DFT results

BEEF-vdW on rescaled rev-vdW-DF2 geometries run on hydrogen ingress at the (10-10) face of ruthenium, most weakly bound H adatom at a coverage of 10.1 atoms/nm² (7 per cell), the rest remaining adsorbed, from its most stable surface site to its most stable subsurface site within 2.15 Å of the surface (remark: not checked against measurements) finished: overall energy barrier without zero-point correction = 0.96 eV
RPBE//r2SCAN+rVV10 run on LaF3(0001) slab, ligand transfer F* + HI → I* + HF, which hands I to a top La atom (originally bonded to 9 F), 1.33 nm^2 surface supercell (remark: r2SCAN+rVV10 missed its lab check on barriers; a higher saddle may lie on the way; a lower path may exist; a more strongly bound state lies off this path; other bonds change too; the saddle may be that of another motion) finished: overall energy barrier, desorption included (largest energy rise from any state to any later state) = 0.30 eV
rev-vdW-DF2//r2SCAN+rVV10 run on InF3(01-12), ligand transfer F* + TiCl4 → Cl* + TiFCl3, which hands Cl to a top In atom (originally bonded to 6 F; already with 2 Cl in place of as many F), 1.17 nm² cell (remark: r2SCAN+rVV10 missed its lab check on barriers; a higher saddle may lie on the way; a lower path may exist; no saddle was found; the ligand ends on another atom) finished: overall energy barrier, desorption included (largest energy rise from any state to any later state) = 1.25 eV
RPBE//r2SCAN+rVV10 run on ZnF2(110), ligand transfer F* + SiCl4 → Cl* + SiFCl3, which hands Cl to a top Zn atom (originally bonded to 5 F), 1.65 nm² cell (remark: r2SCAN+rVV10 missed its lab check on barriers; a more strongly bound state lies off this path) finished: overall energy barrier, desorption included (largest energy rise from any state to any later state) = 1.04 eV
rev-vdW-DF2//r2SCAN+rVV10 run on hydroxylated (101) surface of α-cristobalite SiO2, 4.9 OH nm⁻², all single silanols, reaction O-Sb(OEt)2* + Se(SiMe3)2 → O-Sb(OEt)(Se(SiMe3))* + SiMe3(OEt) (ligand swap with a co-reactant; following O-H* + Sb(OEt)3 → O-Sb(OEt)2* + EtOH; the grafted Sb is bonded to one O of the surface), periodic surface cell, 1.63 nm² (remark: not checked against measurements; includes a rearrangement after desorption) finished: overall activation energy, largest rise from any state to a later one, with desorption included = 0.91 eV
HSE06-D3(BJ)//r2SCAN+rVV10 run on hydroxylated bixbyite In2O3(111) (3.4 bridging OH nm⁻²), reaction O-H* + SiH3(NiPr2) → O-SiH3* + HNiPr2 (first ligand exchange), periodic surface cell, 1.78 nm² (remark: r2SCAN+rVV10 missed its lab check on barriers; a barrierless path may exist; a lower path may exist; the path ends above the lowest product, and the step's own rise may be far lower; the saddle may be that of another motion) finished: overall activation energy, largest rise from any state to a later one, with desorption included = 1.32 eV
BEEF-vdW on rescaled rev-vdW-DF2 geometries run on H diffusing inward at the Si-terminated hexagonal MoSi2(10-11) surface, 1.4 H atoms per nm², from the lowest-energy adsorption site to the lowest-energy subsurface site at depth ≤ 2.15 Å (remark: not checked against measurements) finished: overall energy barrier without zero-point correction = 1.14 eV
RPBE//r2SCAN+rVV10 run on fluorinated α-Al2O3(0001), θ(F) = 10.2 nm⁻², ligand transfer F* + AlCl2(CH3) → Cl* + AlFCl(CH3), which hands Cl to a top Al atom (originally bonded to 2 O and 2 F), 1.37 nm^2 surface supercell (remark: r2SCAN+rVV10 missed its lab check on barriers; a higher saddle may lie on the way; a lower path may exist; a more strongly bound state lies off this path; the starting site has a lower form) finished: overall energy barrier, desorption included (largest energy rise from any state to any later state) = 0.70 eV